Calculated properties

When a neutral Se vacancy defect (v_{Se}) (site 2 of 3) in PdSe₆Br₂ in P-1, no. 2 (27-atom supercell, elemental reference states) is calculated with r2SCAN+D3(BJ), the E_f is 1.18 eV. We ran r2SCAN on a neutral Ag antisite on the Al site (Ag_{Al}) (site 3 of 3) in Y₂AgAl₈ in P4/mmm, no. 123 (33-atom supercell, elemental reference states) and found that its E_f is -0.23 eV. When a neutral N vacancy defect (v_{N}) (site 1 of 4) in InB₃N₄ in P3m1, no. 156 (32-atom supercell, elemental reference states) is calculated with PBEsol, the E_f is -1.99 eV. We ran GAM on a neutral Cu vacancy defect (v_{Cu}) (site 1 of 5) in Cu₁₄ZnIn in P4/mmm, no. 123 (32-atom supercell, elemental reference states) (remark: doubtful: it includes the strain energy of another functional's geometry) and found that its E_f is 1.44 eV. When a neutral Bi vacancy defect (v_{Bi}) (site 2 of 2) in Ca₃BiO₆ in R-3, no. 148 (40-atom supercell, elemental reference states) is calculated with MACE-MPA-0 (machine-learned potential), the E_f is 4.91 eV. We ran SevenNet-0 (machine-learned potential) on a neutral Y vacancy defect (v_{Y}) (site 2 of 2) in Y₆As₅S in C2/m, no. 12 (36-atom supercell, elemental reference states) and found that its E_f is 3.78 eV. When neutral He at an interstitial site (Heᵢ) in Ba₂Pt₄Ga₃Sn in P-4m2, no. 115 (30-atom supercell, elemental reference states) is calculated with OFR2 (remark: doubtful: it includes the strain energy of another functional's geometry), the E_f is 1.34 eV. We ran r2SCAN on a neutral N vacancy (next to 4 Ti and 2 Zr) in HfZr3Ti4N4 in Pm (24-atom cell, from the pure elements) and found that its E_f is 4.52 eV. We ran r2SCAN+rVV10 on a neutral Ag vacancy defect (v_{Ag}) in Ni₄AgAl₅ in P4/mmm, no. 123 (40-atom supercell, elemental reference states) and found that its E_f is 0.58 eV. When a neutral Zn antisite on the Cd site (Zn_{Cd}) (site 3 of 3) in Cd₃Zn₃S₄Te₂ in Cm, no. 8 (36-atom supercell, elemental reference states) is calculated with WC (remark: doubtful: it includes the strain energy of another functional's geometry), the E_f is -0.07 eV. We ran optB88-vdW on a neutral Cu vacancy (site 5 of 5) in LaCu10In in Pmmm (24-atom cell, from the pure elements) (remark: doubtful: it includes the strain energy of another functional's geometry) and found that its E_f is 0.67 eV. When a neutral Zn vacancy (site 1 of 4) in ZnO in R3m (32-atom cell, O-rich) is calculated with PBEsol, the E_f is 2.54 eV. When a neutral In vacancy defect (v_{In}) (site 2 of 3) in Ca₂AgIn₈ in P4/mmm, no. 123 (33-atom supercell, elemental reference states) is calculated with HSE06 (remark: doubtful: it includes the strain energy of another functional's geometry), the E_f is 0.88 eV. When a neutral Se vacancy defect (Va_{Se}) (next to 1 Fe and 2 V) in V₃FeGaSe₈ in R3m, no. 160 (26-atom supercell, elemental reference states) is calculated with PBEsol, the E_f is 3.19 eV. We ran PET-OMAD-S (machine-learned potential) on a neutral Au-on-Ba antisite in Ba2Au5As3 in P-4m2 (30-atom cell, from the pure elements) (remark: doubtful: the cell isn't fully relaxed) and found that its E_f is 3.40 eV. We ran r2SCAN on a neutral Te vacancy defect (v_{Te}) (site 2 of 7) in CdHg₃Zn₃Te₇ in R3m, no. 160 (42-atom supercell, elemental reference states) and found that its E_f is 1.85 eV. When a neutral Sr vacancy defect (v_{Sr}) in BaSrAg₂Zn₂ in P-3m1, no. 164 (24-atom supercell, elemental reference states) is calculated with PBEsol, the E_f is 2.58 eV. We ran SOGGA on a neutral Al antisite on the Sb site (Al_{Sb}) (site 3 of 3) in InAl₄Sb₅ in I-4m2, no. 119 (30-atom supercell, elemental reference states) (remark: doubtful: it includes the strain energy of another functional's geometry) and found that its E_f is 2.67 eV. When a neutral Fe antisite on the Co site (Fe_{Co}) in Fe₃RhCo₂ in P4/mmm, no. 123 (24-atom supercell, elemental reference states) is calculated with PET-OMat-S (machine-learned potential), the E_f is -0.03 eV. When a neutral Mg vacancy defect (v_{Mg}) (10-fold site) in Ba₂Mg₁₇ in R-3m, no. 166 (supercell of 38 atoms, under barium-rich conditions) is calculated with r2SCAN+SOC (remark: doubtful: it includes the strain energy of another functional's geometry), the E_f is 1.02 eV. When a neutral Sn vacancy in a sheet of SnPtS2Se2 (36-atom cell, from the pure elements) is calculated with r2SCAN, the E_f is 3.55 eV. When a neutral Cu antisite on the Ni site (Cu_{Ni}) in CoNiCu₂ in R3m, no. 160 (36-atom supercell, elemental reference states) is calculated with r2SCAN (remark: doubtful: it includes the strain energy of another functional's geometry), the E_f is 0.24 eV. We ran MS-PBEl on a neutral La vacancy in La2NiZnO6 in C2/m (40-atom cell, from the pure elements) (remark: doubtful: it includes the strain energy of another functional's geometry) and found that its E_f is 12.39 eV. When the neutral Cl self-interstitial (Clᵢ) in Li₆PO₅Cl in F-43m, no. 216 (52-atom supercell, elemental reference states) is calculated with SevenNet-0 (machine-learned potential), the E_f is 3.93 eV.